Simulation summary

[RPA@r2SCAN] GaPbIO6 (space group P312): heat of formation = -1.11 eV atom⁻¹